DFT results

clean Ru(0001) surface, reaction Hf(NMe2)4 → Hf(NMe2)3* + NMe2* (Hf(NMe2)4 = tetrakis(dimethylamido)hafnium) at a full inhibitor layer of phenol (bound by phenol → C6H5O* + ½ H2; 2.5 per nm²), less one molecule per cell,, lateral cell area 1.57 nm², under 10 Pa of gas
functional: transition-state theory on optB88-vdW//r2SCAN+rVV10
remark: not checked against measurements; the inhibitors move aside, over an unknown barrier; with estimated vibrations
log10 of the net rate per site in s⁻¹, ignoring competing reactions (150 °C): -3.9
log10 of the net rate per site in s⁻¹, ignoring competing reactions (250 °C): -4.4
log10 of the net rate per site in s⁻¹, ignoring competing reactions (350 °C): -4.7

clean W(110) surface, reaction [C7H5O2]* + Hf(NMe2)4 → NMe2* + [C7H5O2]Hf(NMe2)3* (Hf(NMe2)4 = tetrakis(dimethylamido)hafnium) at a full inhibitor layer of benzoic acid (bound by PhCOOH → C7H5O2* + ½ H2; 2.0 per nm²), lateral cell area 1.48 nm², under 10 Pa of gas
functional: transition-state theory on optB88-vdW//r2SCAN+rVV10
remark: not checked against measurements; with estimated vibrations
log10 of the net rate per site in s⁻¹, ignoring competing reactions (150 °C): -24.0
log10 of the net rate per site in s⁻¹, ignoring competing reactions (250 °C): -20.8
log10 of the net rate per site in s⁻¹, ignoring competing reactions (350 °C): -18.5

amorphous HfO2 with 6.7 OH per nm², reaction C2H5S2* + H* → ethanedithiol at a full inhibitor layer of 1,2-ethanedithiol (bound by ethanedithiol + OH* → C2H5S2* + H2O; 3.3 per nm²), 1.19 nm² cell
functional: transition-state theory on r2SCAN+rVV10
remark: this method missed its lab check on layers' densities and losses; one patch of a glass that a learned potential made; the loss may only thin the layer
log10 of the net rate per site in s⁻¹, ignoring competing reactions (150 °C): -2.0
log10 of the net rate per site in s⁻¹, ignoring competing reactions (250 °C): 1.8
log10 of the net rate per site in s⁻¹, ignoring competing reactions (350 °C): 4.4
log10 of the net rate per site in s⁻¹, ignoring competing reactions (450 °C): 6.3

amorphous SiO<sub>2</sub> film surface with an areal OH density of 4.1/nm², reaction O-[C5H10F3Si]* + HfCl4 → O-HfCl3* + [C5H10F3Si]Cl at a full inhibitor layer of (dimethylamino)dimethyl(3,3,3-trifluoropropyl)silane (bound by SiMe2(C2H4CF3)(NMe2) + H* → SiC5H10F3* + C2H7N; 2.1 per nm²), lateral cell area 1.45 nm², under 10 Pa of gas
functional: transition-state theory on rev-vdW-DF2//r2SCAN+rVV10
remark: not checked against measurements; one patch of a glass that a learned potential made; the slab has a lower form; with estimated vibrations
log10 of the net rate per site in s⁻¹, ignoring competing reactions (150 °C): -19.5
log10 of the net rate per site in s⁻¹, ignoring competing reactions (250 °C): -15.8
log10 of the net rate per site in s⁻¹, ignoring competing reactions (350 °C): -13.3

hydroxylated hexagonal La<sub>2</sub>O<sub>3</sub>(0001) slab with a surface OH concentration of 10.0 nm⁻², reaction [C6H6N]* + HfCl4 → Cl* + [C6H6N]HfCl3 at a full inhibitor layer of aniline (bound by aniline + OH* → C6H6N* + H2O; 3.3 per nm²), less one molecule per cell,, lateral cell area 1.20 nm², under 10 Pa of gas
functional: transition-state theory on HSE06-D3(BJ)//r2SCAN+rVV10
remark: not checked against measurements; from a constrained structure, not a true saddle; in the adsorbed product the ligand only bridges to the surface; the constraint may raise the top; the products lie above the transition state; the slab has a lower form; the surface has many forms, and lower ones may exist; with estimated vibrations
log10 of the net rate per site in s⁻¹, ignoring competing reactions (150 °C): 1.9
log10 of the net rate per site in s⁻¹, ignoring competing reactions (250 °C): 4.1
log10 of the net rate per site in s⁻¹, ignoring competing reactions (350 °C): 4.1

pristine cubic TaN(100), distorted, reaction MoCl5 → MoCl4* + Cl* at a full inhibitor layer of bis(dimethylamino)dimethylsilane (bound by SiMe2(NMe2)2 → SiC4H12N* + C2H6N*; 1.3 per nm²), lateral cell area 1.54 nm², under 10 Pa of gas
functional: transition-state theory on rev-vdW-DF2//r2SCAN+rVV10
remark: not checked against measurements; its electronic state is in doubt; the ideal slab's distortion is peculiar to this cell; the product can fall back, so it assumes a further step that takes 1 s; with estimated vibrations
log10 of the net rate per site in s⁻¹, ignoring competing reactions (250 °C): -6.3
log10 of the net rate per site in s⁻¹, ignoring competing reactions (400 °C): -4.9
log10 of the net rate per site in s⁻¹, ignoring competing reactions (550 °C): -4.0

clean Mo(110) surface, reaction [C4H9S]* + Ta(NtBu)(NMe2)3 → NMe2* + [C4H9S]Ta(NtBu)(NMe2)2 (Ta(NtBu)(NMe2)3 = (tert-butylimido)tris(dimethylamido)tantalum) at a full inhibitor layer of butanethiol (bound by BuSH → C4H9S* + ½ H2; 5.9 per nm²), lateral cell area 1.54 nm², under 10 Pa of gas
functional: transition-state theory on rev-vdW-DF2//r2SCAN+rVV10
remark: not checked against measurements; a surface atom is drawn up, over an unknown barrier; an inhibitor lifts off the surface, over an unknown barrier; from a constrained structure, not a true saddle; the final products' energy is unknown; with estimated vibrations
log10 of the net rate per site in s⁻¹, ignoring competing reactions (150 °C): -105.1
log10 of the net rate per site in s⁻¹, ignoring competing reactions (250 °C): -86.2
log10 of the net rate per site in s⁻¹, ignoring competing reactions (350 °C): -73.4

amorphous TiO2 with 4.1 OH per nm², carrying the product of O-H* + Mo(MeCp)(CO)2(NO) → O-Mo(CO)2(NO)* + MeCpH, reaction Mo(CO)2(NO)* + H2 → MoH(CO)2(NO)* + H* (with that H on an atom that held the fragment), lateral cell area 1.46 nm², under 10 Pa of gas
functional: transition-state theory on rev-vdW-DF2//r2SCAN+rVV10
remark: not checked against measurements; one patch of a glass that a learned potential made; the product can fall back, so it assumes a further step that takes 1 s; with estimated vibrations
log10 of the net rate per site in s⁻¹, ignoring competing reactions (150 °C): -9.7
log10 of the net rate per site in s⁻¹, ignoring competing reactions (250 °C): -9.8
log10 of the net rate per site in s⁻¹, ignoring competing reactions (350 °C): -9.9
log10 of the net rate per site in s⁻¹, ignoring competing reactions (450 °C): -10.0

disordered RuO<sub>2</sub> layer on Ru(0001), with 3.8 OH per nm² (a model of ruthenium's native oxide), reaction O-H* + RuCp2 → O-Ru(C5H5)* + CpH (RuCp2 = bis(cyclopentadienyl)ruthenium), lateral cell area 1.57 nm², under 10 Pa of gas
functional: transition-state theory on rev-vdW-DF2//r2SCAN+rVV10
remark: this method missed its lab check on sticking probabilities; its electronic state is in doubt; one patch of a glass that a learned potential made
log10 of the net rate per site in s⁻¹, ignoring competing reactions (150 °C): -6.7
log10 of the net rate per site in s⁻¹, ignoring competing reactions (250 °C): -5.4
log10 of the net rate per site in s⁻¹, ignoring competing reactions (350 °C): -4.5
log10 of the net rate per site in s⁻¹, ignoring competing reactions (450 °C): -3.8

bare NiAl(110), reaction [C4H9S]* + MoO2Cl2 → Cl* + [C4H9S]MoO2Cl at a full inhibitor layer of butanethiol (bound by BuSH → C4H9S* + ½ H2; 6.5 per nm²), 0.92 nm² cell, gas at 10 Pa
functional: transition-state theory on r2SCAN+rVV10
remark: not checked against measurements; a lower path may exist; an inhibitor lifts off the surface, over an unknown barrier; from a constrained structure, not a true saddle; includes a rearrangement of the surface; the top may be a constrained point on the way into the layer; with estimated vibrations
log10 of the net rate per site in s⁻¹, ignoring competing reactions (250 °C): -9.7
log10 of the net rate per site in s⁻¹, ignoring competing reactions (400 °C): -7.8
log10 of the net rate per site in s⁻¹, ignoring competing reactions (550 °C): -6.5

bare Cu(111), reaction Ru(PhEt)(Et-chd) → Ru(PhEt)* + Et-chd* (Ru(PhEt)(Et-chd) = (1-ethyl-1,4-cyclohexadiene)(ethylbenzene)ruthenium) at a full inhibitor layer of aniline (bound by aniline → C6H6N* + ½ H2; 5.4 per nm²), 1.48 nm² cell, gas at 10 Pa
functional: transition-state theory on optB88-vdW//r2SCAN+rVV10
remark: not checked against measurements; a surface atom is drawn up, over an unknown barrier; from a constrained structure, not a true saddle; the final products' energy is unknown; with estimated vibrations
log10 of the net rate per site in s⁻¹, ignoring competing reactions (150 °C): -30.6
log10 of the net rate per site in s⁻¹, ignoring competing reactions (250 °C): -24.6
log10 of the net rate per site in s⁻¹, ignoring competing reactions (350 °C): -20.6

hydroxylated monoclinic ZrO2(-111), with 4.5 bridging OH per nm², carrying the product of O-H* + Ru(cymene)(chd) → O-Ru(cymene)(chd·H)*, reaction Ru(cymene)(chd·H)* + H2 → Ru(chd·H)(H2)* + cymene (with the co-reactant's H-H bond parted), 1.33 nm² cell, gas at 10 Pa
functional: transition-state theory on HSE06-D3(BJ)//r2SCAN+rVV10
remark: not checked against measurements; a higher saddle may lie on the way; a lower path may exist; the adsorbed product is no minimum; the saddle covers only part of the step
log10 of the net rate per site in s⁻¹, ignoring competing reactions (150 °C): -14.3
log10 of the net rate per site in s⁻¹, ignoring competing reactions (250 °C): -9.9
log10 of the net rate per site in s⁻¹, ignoring competing reactions (350 °C): -6.9
log10 of the net rate per site in s⁻¹, ignoring competing reactions (450 °C): -4.8

bare TiC(100) surface, reaction Ru(tmm)(CO)3 → Ru(tmm)(CO)2* + CO* (Ru(tmm)(CO)3 = tricarbonyl(trimethylenemethane)ruthenium), lateral cell area 1.21 nm², under 10 Pa of gas
functional: transition-state theory on optB88-vdW//r2SCAN+rVV10
remark: r2SCAN+rVV10 missed its lab check on sticking probabilities; a lower, reacted state exists; the product can fall back, so it assumes a further step that takes 1 s
log10 of the net rate per site in s⁻¹, ignoring competing reactions (150 °C): -5.4
log10 of the net rate per site in s⁻¹, ignoring competing reactions (250 °C): -7.0
log10 of the net rate per site in s⁻¹, ignoring competing reactions (350 °C): -8.6
log10 of the net rate per site in s⁻¹, ignoring competing reactions (450 °C): -9.7

native cobalt oxide, modelled as wurtzite CoO(0001) with 5.7 bridging OH/nm², reaction Ru(tmm)(CO)3 → C7H5O3Ru* + H* (by C-H scission, and then H2O leaves to the gas; Ru(tmm)(CO)3 = tricarbonyl(trimethylenemethane)ruthenium) at a full inhibitor layer of aniline (bound by aniline + OH* → C6H6N* + H2O; 3.6 per nm²), less one molecule per cell,, lateral cell area 1.40 nm², under 10 Pa of gas
functional: transition-state theory on HSE06-D3(BJ)//r2SCAN+rVV10
remark: not checked against measurements; an unconfirmed saddle; other bonds change too; with estimated vibrations
log10 of the net rate per site in s⁻¹, ignoring competing reactions (150 °C): -8.2
log10 of the net rate per site in s⁻¹, ignoring competing reactions (250 °C): -6.1
log10 of the net rate per site in s⁻¹, ignoring competing reactions (350 °C): -5.0

Cu<sub>2</sub>O(100) with 5.6 μ-OH per square nanometre (modelling native copper oxide) carrying the O-WF<sub>5</sub>* from O-H* + WF<sub>6</sub> → O-WF<sub>5</sub>* + HF, reaction WF5* + H2 → WHF4* + HF, lateral cell area 1.43 nm², under 10 Pa of gas
functional: transition-state theory on rev-vdW-DF2//r2SCAN+rVV10
remark: not checked against measurements; the path was followed in a higher electronic state
log10 of the net rate per site in s⁻¹, ignoring competing reactions (150 °C): -16.5
log10 of the net rate per site in s⁻¹, ignoring competing reactions (250 °C): -12.9
log10 of the net rate per site in s⁻¹, ignoring competing reactions (350 °C): -10.5
log10 of the net rate per site in s⁻¹, ignoring competing reactions (450 °C): -8.8

amorphous WO<sub>3</sub> with 4.1 OH·nm⁻² representing the native oxide on tungsten, following the surface reaction O-H* + MoOF<sub>4</sub> → O-MoOF<sub>3</sub>* + HF, reaction MoOF3* + H2 → MoHF3(OH)*, lateral cell area 1.46 nm², under 10 Pa of gas
functional: transition-state theory on optB88-vdW//r2SCAN+rVV10
remark: not checked against measurements; from a constrained structure, not a true saddle; one patch of a glass that a learned potential made; the precursor's own reaction is doubtful; the product can fall back, so it assumes a further step that takes 1 s; with estimated vibrations
log10 of the net rate per site in s⁻¹, ignoring competing reactions (150 °C): -23.1
log10 of the net rate per site in s⁻¹, ignoring competing reactions (250 °C): -20.9
log10 of the net rate per site in s⁻¹, ignoring competing reactions (350 °C): -19.3
log10 of the net rate per site in s⁻¹, ignoring competing reactions (450 °C): -18.3

bare TiN(100) surface, reaction [C2H5O]* + Mo(cht)(CO)3 → [C2H5O]Mo(cht)(CO)2* + CO (Mo(cht)(CO)3 = tricarbonyl(cycloheptatriene)molybdenum) at a full inhibitor layer of ethanol (bound by EtOH → C2H5O* + ½ H2; 6.7 per nm²), lateral cell area 1.78 nm², under 10 Pa of gas
functional: transition-state theory on r2SCAN+rVV10
remark: not checked against measurements; from a constrained structure, not a true saddle; its electronic state is in doubt; the final products' energy is unknown; with estimated vibrations
log10 of the net rate per site in s⁻¹, ignoring competing reactions (150 °C): -52.9
log10 of the net rate per site in s⁻¹, ignoring competing reactions (250 °C): -43.4
log10 of the net rate per site in s⁻¹, ignoring competing reactions (350 °C): -36.9

Si<sub>0.5</sub>Ge<sub>0.5</sub>(100):OH,H with OH on Si and H on Ge in each dimer, alternating sides along the row, reaction Ge-H* + MoO2Cl2 → Ge-MoO2Cl* + HCl, lateral cell area 1.22 nm², under 10 Pa of gas
functional: transition-state theory on rev-vdW-DF2//r2SCAN+rVV10
remark: this method missed its lab check on sticking probabilities; a lower path may exist; a lower, reacted state exists; one random arrangement of the alloy; other bonds change too; with estimated vibrations
log10 of the net rate per site in s⁻¹, ignoring competing reactions (150 °C): -3.9
log10 of the net rate per site in s⁻¹, ignoring competing reactions (250 °C): -3.3
log10 of the net rate per site in s⁻¹, ignoring competing reactions (350 °C): -3.0
log10 of the net rate per site in s⁻¹, ignoring competing reactions (450 °C): -2.6

amorphous Si2N2O with 1.7 NH2, 3.4 OH and 3.4 NH per nm², reaction O-H* + Ru(dmbd)(CO)3 → O-Ru(CO)3(dmbd·H)* (Ru(dmbd)(CO)3 = tricarbonyl(2,3-dimethylbutadiene)ruthenium), 1.18 nm² cell, gas at 10 Pa
functional: transition-state theory on optB88-vdW//r2SCAN+rVV10
remark: r2SCAN+rVV10 missed its lab check on sticking probabilities; its edge-sharing tetrahedra may be unusually reactive; one patch of a glass that a learned potential made; the product can fall back, so it assumes a further step that takes 1 s; the slab has a lower form; with estimated vibrations
log10 of the net rate per site in s⁻¹, ignoring competing reactions (150 °C): -15.3
log10 of the net rate per site in s⁻¹, ignoring competing reactions (250 °C): -12.7
log10 of the net rate per site in s⁻¹, ignoring competing reactions (350 °C): -11.0
log10 of the net rate per site in s⁻¹, ignoring competing reactions (450 °C): -10.9

native oxide of molybdenum, modeled as amorphous MoO<sub>3</sub> with 4.1 OH per nm², reaction Ru(tmm)(CO)3 → Ru(tmm)(CO)2* + CO (Ru(tmm)(CO)3 = tricarbonyl(trimethylenemethane)ruthenium) at a full inhibitor layer of bis(dimethylamino)dimethylsilane (bound by SiMe2(NMe2)2 + H* → SiC4H12N* + C2H7N; 2.0 per nm²), less one molecule per cell,, lateral cell area 1.46 nm², under 10 Pa of gas
functional: transition-state theory on HSE06-D3(BJ)//r2SCAN+rVV10
remark: not checked against measurements; an unconfirmed saddle; one patch of a glass that a learned potential made; with estimated vibrations
log10 of the net rate per site in s⁻¹, ignoring competing reactions (150 °C): -13.5
log10 of the net rate per site in s⁻¹, ignoring competing reactions (250 °C): -10.9
log10 of the net rate per site in s⁻¹, ignoring competing reactions (350 °C): -9.1

hydroxylated rutile SnO<sub>2</sub>(110) (4.7 terminal and 4.7 bridging OH per nm²), reaction O-H* + MoCl5 → O-MoCl4* + HCl, lateral cell area 1.29 nm², under 10 Pa of gas
functional: transition-state theory on HSE06-D3(BJ)//r2SCAN+rVV10
remark: r2SCAN+rVV10 missed its lab check on sticking probabilities; includes a surface proton's move; other bonds change too; sensitive to the slab's thickness; the saddle may be that of another motion
log10 of the net rate per site in s⁻¹, ignoring competing reactions (150 °C): 4.1
log10 of the net rate per site in s⁻¹, ignoring competing reactions (250 °C): 4.1
log10 of the net rate per site in s⁻¹, ignoring competing reactions (350 °C): 4.1
log10 of the net rate per site in s⁻¹, ignoring competing reactions (450 °C): 4.1

clean Co(0001) surface, reaction MoCl5 → MoCl4* + Cl* at a full inhibitor layer of butanal (bound by butanal → C4H7O* + ½ H2; 6.1 per nm²), lateral cell area 1.47 nm², under 10 Pa of gas
functional: transition-state theory on rev-vdW-DF2//r2SCAN+rVV10
remark: not checked against measurements; a product has no bond to the surface, and might desorb; an unconfirmed saddle; the adsorbed precursor is ionized, so this holds only at about one per cell; the inhibitors move aside, over an unknown barrier; the product can fall back, so it assumes a further step that takes 1 s; with estimated vibrations
log10 of the net rate per site in s⁻¹, ignoring competing reactions (250 °C): -16.4
log10 of the net rate per site in s⁻¹, ignoring competing reactions (400 °C): -13.0
log10 of the net rate per site in s⁻¹, ignoring competing reactions (550 °C): -10.9

amorphous Si3N4 with 4.3 NH2 and 4.3 NH per nm², reaction N-H* + Hf(NMe2)4 → N-Hf(NMe2)3* + HNMe2 (Hf(NMe2)4 = tetrakis(dimethylamido)hafnium) at a full inhibitor layer of phenol (bound by phenol → C6H5O* + H*; 1.7 per nm²), less one molecule per cell,, 1.16 nm² cell, gas at 10 Pa
functional: transition-state theory on optB88-vdW//r2SCAN+rVV10
remark: not checked against measurements; its edge-sharing tetrahedra may be unusually reactive; one patch of a glass that a learned potential made; the slab has a lower form; with estimated vibrations
log10 of the net rate per site in s⁻¹, ignoring competing reactions (150 °C): 4.1
log10 of the net rate per site in s⁻¹, ignoring competing reactions (250 °C): 3.0
log10 of the net rate per site in s⁻¹, ignoring competing reactions (350 °C): 1.6

NiSi(010) without adsorbates, in the Pnma convention that takes b as the shortest axis, reaction Hf(NEtMe)4 → C12H31HfN4* + H* (by C-H scission; Hf(NEtMe)4 = tetrakis(ethylmethylamido)hafnium), lateral cell area 2.26 nm², under 10 Pa of gas
functional: transition-state theory on r2SCAN+rVV10
remark: this method missed its lab check on sticking probabilities; assumes that the H is carried off; the slab has a lower form; with estimated vibrations
log10 of the net rate per site in s⁻¹, ignoring competing reactions (150 °C): 0.8
log10 of the net rate per site in s⁻¹, ignoring competing reactions (250 °C): 3.1
log10 of the net rate per site in s⁻¹, ignoring competing reactions (350 °C): 3.9
log10 of the net rate per site in s⁻¹, ignoring competing reactions (450 °C): 4.0